* PdAg [Pmmn]: r2SCAN+rVV10 (remark: doubtful: the average over energy may be far from the value at the Fermi level itself, and can even change the other way) density of states within about 0.2 eV of the Fermi level 0.532 states/eV per atom
* Nb2V3Mo [R-3m], -2% biaxial strain in the (0001) plane: r2SCAN meta-GGA energy relative to the unstrained cell 11.60 meV/atom, mean in-plane stress, positive in tension -5.965 GPa
* Rh3CuAl4 [Pmmm]: MS2 (remark: doubtful: it includes the strain energy of another functional's geometry) energy of formation -0.86 eV/atom
* Ti2Ni2SiGe [P21/m]: SG4 (remark: doubtful: the average over energy may be far from the value at the Fermi level itself, and can even change the other way) density of states within about 0.4 eV of the Fermi level 0.549 states/eV per atom
* ScIr2In [Fm-3m]: DFT (PBEsol) energy of formation -0.63 eV/atom
* ZrTi5Ga2O2 [Amm2], on the lattice of Hf5ZrGa2O2: TM density of states within about 0.2 eV of the Fermi level 0.695 states/eV per atom
* PtCuSn6 [R-3], on the lattice of PtAgSn6: DFT (PBEsol) bulk modulus 54 GPa
* Sc6Bi2SbSe3 [C2/m]: PET-OMat-S (machine-learned potential) energy of formation -1.14 eV/atom
* Co3Zn [R-3m]: PET-OMat-S (machine-learned potential) (remark: without LO-TO splitting) top optical phonon 275 cm-1
* HfZr4Zn5 [P4/mmm]: HSE06 hybrid DFT elastic constant C33 154.3 GPa, elastic constant C44 84.70 GPa, Poisson's ratio (Hill average) 0.285, longitudinal speed of sound in a polycrystal 4.892 km/s, transverse speed of sound in a polycrystal 2.684 km/s, elastic Debye temperature 337.5 K
* Mg2Be2ZnTe5 [R3m], at 1 GPa: DFT (PBEsol) volume 22.0 Å³/atom
* FeNiAs [P-62m]: SevenNet-0 (machine-learned potential) volume 12.5 Å³/atom